Simulation summary

YLuO3 (R32); DFT-PBEsol; me* 0.43 m_0
Ba2ZrSnO6 (Fm-3m), -0.75% uniaxial strain along [111]; DFT-PBE; me* 0.46 m_0
Li2TaNbO6 (R3), +3% uniaxial strain along [1-100]; DFT-PBEsol; me* 0.91 m_0
3C-GeC; GFN1-xTB (tight binding); me* 0.36 m_0
WMoS2Se2 (Pm), +2% biaxial strain in the (001) plane, other dimensions held; rev-vdW-DF2; me* 0.72 m_0
Ba3Zr2SnO9 (Cmmm), at 10 GPa; DFT (LDA); me* 0.73 m_0
YInAlN3 (P3m1), -3% biaxial strain in the (0001) plane; PBEsol+SOC; me* 0.42 m_0
Sc2MgCdAl2O8 (Pm); DFT-PBEsol; me* 0.46 m_0